Task: estimate the r2SCAN result for an Al vacancy (V_Al) in cubic AlAs (net spin 2 μB at charge -1 and 1 μB at charge -2) (remark: the spin is unsure; such barriers missed their lab check, and real ones can be far lower).
Answer: activation barrier for capture of an electron at charge -1, Marcus model 0.76 eV

Task: estimate the RPBE//rev-vdW-DF2 result for the reaction Pt(CH3)3Cp(g) + 8 HCOOH(g) → Pt(s) + 16 CO(g) + 15 H2(g) (remark: this method missed its lab check, putting depositions too far uphill).
Answer: electronic energy change of the reaction, ΔE 16.32 eV, ΔG_rxn (200 °C, each gas at 1 bar) -1.54 eV, ΔG_rxn (300 °C, each gas at 1 bar) -4.49 eV and ΔG_rxn (400 °C, each gas at 1 bar) -7.46 eV

Q: What does r2SCAN+rVV10 give for a free-standing (-111) film of 6 cation layers cut from monoclinic (P21/c) HfO2 (with 2 H2O taken up on each face per 44 Å² cell) (remark: not checked against measurements)?
A: The ⟨d_M–O⟩ for surface μ_3-O is 2.12 Å, the mean Bader charge q_B of μ_3-O at the surface is -1.32 e, the ⟨d_M–O⟩ for surface μ_4-O is 2.17 Å, the mean Bader charge q_B of μ_4-O at the surface is -1.35 e, the average bond length of surface OH bonded to 1 metal atom is 2.09 Å and the average Bader charge on surface OH species coordinated to 1 metal atom is -0.69 e.

Task: estimate the r2SCAN+rVV10//rev-vdW-DF2 result for the reaction SiBr2I* → SiBrI* + Br* on Mo/Si-terminated tetragonal MoSi2(110) (remark: not checked against measurements).
Answer: reaction energy for separately adsorbed reactants and products -0.26 eV

Task: estimate the r2SCAN result for an Y vacancy neighboring a Zr atom occupying an Y lattice site (V_Y–Zr_Y) in cubic Y2O3 (Ia-3, No. 206) (in the lowest form on its migration path) (remark: a rival form or path lies close; not checked against measurements).
Answer: lowest principal value of the elastic dipole tensor for q = -2, E_F = E_VBM (positive = expansive) -2.3 eV, median eigenvalue of P_ij for q = -2 and E_F = E_v (positive = lattice expansion) 1.2 eV and largest elastic dipole eigenvalue at charge -2, Fermi energy at the valence-band maximum (positive if the lattice expands) 9.7 eV

Q: What does HSE06 give for Mo_i diffusion in zincblende GaAs (F-43m, No. 216) (path: the lowest for long-range travel, charge 0) (remark: a change of spin could lower the barrier)?
A: The migration barrier is 1.19 eV.

Q: What does r2SCAN-D4//ωB97X-D3(BJ) give for the reactant complex of the gas-phase ligand exchange Ti(N(CH3)2)2Cl2 + Zn(C2H5)2 → Ti(N(CH3)2)2(C2H5)Cl + Zn(C2H5)Cl (singlet) (remark: not checked against measurements)?
A: The enthalpy minus the summed enthalpies of the isolated reactants, all at 298 K is -29.7 kJ mol⁻¹.

Task: estimate the rev-vdW-DF2 result for the band of the bend of GeH bonded to three Ge (4 modes per cell) beside the reacting site before the step Si2H6(g) → Si2H5* + H* (at two bonded surface atoms (bare Ge and bare Ge)) on otherwise hydrogen-terminated Ge(110) surface (1.4 nm² cell).
Answer: ω_harm (intensity-weighted mean) 542 cm⁻¹

Task: estimate the DD-PBE0 on HSE06 geometries result for a P vacancy neighboring a S atom occupying a P lattice site (V_P–S_P) in zincblende InP (F-43m, No. 216) (charge +1, spin 1/2, about C1 symmetry) (remark: this charge is never the stable one).
Answer: combined contribution of all indium atoms to the net spin magnetisation 0.65 electrons, combined contribution of all phosphorus atoms to the net spin magnetisation 0.33 electrons and combined contribution of all sulfur atoms to the net spin magnetisation 0.02 electrons

Task: estimate the PW6B95-D3(BJ)//ωB97X-D3(BJ) result for the gas-phase ligand exchange Ni(CH2CHCH2)Cp + SiCl(CH3)3 → NiCpCl + Si(CH2CHCH2)(CH3)3 (remark: not checked against measurements).
Answer: ΔH_r(T = 298 K) 33.8 kJ mol⁻¹

Task: estimate the HSE06-D3(BJ)//r2SCAN+rVV10 result for the etch step (*O)3Si(OH) + HCl(g) → (*O)2SiCl(OH) + *OH (HCl breaking the Si-O back bond) on hydroxylated α-quartz SiO2(10-10) with 7.6 vicinal silanols nm⁻² (1.31 nm² cell) (remark: not checked against measurements).
Answer: pre-reaction adsorption energy (negative = favorable) -0.42 eV, reaction energy from separated reactants to product 1.07 eV and energy of reaction from isolated reactants to product at the most favorable site sampled 0.36 eV

Q: What does transition-state theory on HSE06-D3(BJ)//r2SCAN+rVV10 give for the etch step (*Si)2(*SiI)SiI + Br(g) → (*Si)2SiIBr + *SiI• (Br• breaking the Si-Si dimer bond) on Si(100)-(2×1):I with one I on each dimer atom (1.18 nm² cell) (remark: this method missed its lab check on barriers; includes the strain of a crowded layer; semilocal DFT tends to lower or remove radicals' barriers; without the halogen atom's spin-orbit coupling)?
A: The log10 of the rate per empty site in s⁻¹ for gas-phase reactant at 1 Torr crossing the barrier at 250 °C is 1.1 and the log10 of the rate per empty site in s⁻¹ for gas-phase reactant at 1 Torr crossing the barrier at 600 °C is 2.1.

Q: What does RPBE//r2SCAN+rVV10 give for the etch step (*C)3Si• + CF3I(g) → (*C)3SiI + CF3(g) (the dangling bond taking I from CF3I) on (0001)-oriented 4H-SiC in which every outermost silicon atom carries one hydrogen atom (0.98 nm² cell) (remark: not checked against measurements; on the hexagonally stacked one of this polytype's two terraces)?
A: The E_rxn (non-interacting products minus non-interacting reactants) is -0.52 eV, the reaction energy ΔE_r (free reactants to adsorbed products, desorption excluded) is -0.51 eV and the E_des of the gaseous product is -0.01 eV.

Q: What does PBEsol ΔSCF on r2SCAN+rVV10 geometries give for a surface W atom (bonded to 10 W, and to 2 C of the adsorbate; level with the adsorbate-free surface's top heavy atom; one of 2 alike) beside intact adsorbed HfCp(NMe2)3 on pristine W(110) (coverage 0.88 per nm²) (remark: its lab check passed, but had no case like this; partly dissociated, with a bond stretched by over 18%)?
A: The E_B(W 4f7/2) (E_F = 0, calibrated to one experimental line) is 31.03 eV and the tungsten 4f7/2 core-electron binding energy shift (ΔCEBE) from the same level in the substrate is -0.36 eV.

Q: What does transition-state theory on PBEsol with r2SCAN+rVV10's prefactor give for Al/Cu(100) (single adatom, 1.5% biaxial tensile strain) (remark: not checked against measurements; the prefactor is assumed, and may be tenfold off)?
A: The Γ_ex per path for adatom exchange with a surface atom at 25 °C is 180 s⁻¹, the Γ_ex per path for adatom exchange with a surface atom at 100 °C is 23000 s⁻¹, the Γ_ex per path for adatom exchange with a surface atom at 250 °C is 6.1e+06 s⁻¹ and the Γ_ex per path for adatom exchange with a surface atom at 400 °C is 1.3e+08 s⁻¹.

Q: What does HSE06 band edges on the r2SCAN+rVV10 line-up give for a zero-bias MIM junction of FE ZrO2(001) (Pca2_1) with Mo(110) on both sides (8 cation planes thick, bcc Mo strained to fit the film, abrupt single-domain model, polarization counted from cubic fluorite, with 1 O added for each outermost cation at its top interface, polarized toward the top interface) (remark: this method missed its lab check)?
A: The electron injection barrier at the electrode from which the polarization points away is 1.80 eV, the electron SBH at the interface on the head side of the polarization vector is 1.82 eV, the depth of the valence-band maximum below the electrode Fermi level (P away from the interface) is 3.75 eV and the p-type Schottky barrier with polarisation pointing towards the interface is 3.72 eV.